IrTeCl (space group P2/m) | r²SCAN+rVV10 | crystal density 8.39 g cm⁻³ | E_coh per atom 3.97 eV per atom | density of states at the Fermi level 0.286 per eV per atom
LiBeF3 (space group Ibam) | PBE | crystal density 1.91 g cm⁻³ | ΔE vs. competing phases 3 meV atom⁻¹ | E_coh per atom 4.92 eV per atom
Hf7N4O8 (space group P1, #1) | PBE | crystal density 10.22 g cm⁻³ | E_coh per atom 7.54 eV per atom
Cr2F9Li7O2 (space group C2/m, #12) | r²SCAN+rVV10 | crystal density 3.12 g cm⁻³ | ΔE vs. competing phases 84 meV atom⁻¹ | E_coh per atom 4.62 eV per atom
MoSi8Ti3 (space group C222, #21) | r2SCAN | crystal density 4.67 g cm⁻³ | ΔE vs. competing phases 26 meV atom⁻¹ | E_coh per atom 5.25 eV per atom | density of states at the Fermi level 0.28 per eV per atom
BiFePbS4 (space group P-1, #2) | r2SCAN | crystal density 5.55 g cm⁻³ | ΔE vs. competing phases 27 meV atom⁻¹ | E_coh per atom 3.59 eV per atom
Cl6S2Zr3 (space group P-3m1, #164) | PBEsol | crystal density 3.34 g cm⁻³ | density of states at the Fermi level 0.48 per eV per atom
DyAgGe (space group P-62m) | r2SCAN | crystal density 9.28 g cm⁻³ | ΔE vs. competing phases -73 meV atom⁻¹ | density of states at the Fermi level 0.10 per eV per atom
Cs4F2Fe4O7 (space group P-3, #147) | PBE | crystal density 4.03 g cm⁻³ | ΔE vs. competing phases -17 meV atom⁻¹ | E_coh per atom 4.46 eV per atom
Ba3CoO4 (space group P21/m, #11) | r²SCAN+U | crystal density 5.73 g cm⁻³ | ΔE vs. competing phases 61 meV atom⁻¹
As2NaSn2 (space group R-3m, #166) | r²SCAN+rVV10 | crystal density 5.35 g cm⁻³ | ΔE vs. competing phases -24 meV atom⁻¹ | E_coh per atom 3.16 eV per atom | density of states at the Fermi level 0.30 per eV per atom
CFe2Gd2Si (space group Immm, #71) | r2SCAN | crystal density 7.32 g cm⁻³ | ΔE vs. competing phases 63 meV atom⁻¹ | E_coh per atom 5.29 eV per atom | density of states at the Fermi level 0.59 per eV per atom
AlMnSi (space group I4mm, #107) | PBE | crystal density 4.99 g cm⁻³ | ΔE vs. competing phases -37 meV atom⁻¹ | E_coh per atom 4.36 eV per atom
Ni2PSe (space group P-6m2, #187) | PBE | crystal density 6.68 g cm⁻³ | E_coh per atom 4.19 eV per atom | density of states at the Fermi level 0.64 per eV per atom
fluoborite (BF3Mg3O3) | r2SCAN | crystal density 3.02 g cm⁻³ | ΔE vs. competing phases -21 meV atom⁻¹ | E_coh per atom 5.59 eV per atom [experiment: density 2.98 g/cm³ (fluoborite, natural mineral)]
Hg3Ni2Te2Cl6 (space group P-3m1) | r2SCAN | crystal density 5.50 g cm⁻³ | ΔE vs. competing phases 7 meV atom⁻¹ | E_coh per atom 2.55 eV per atom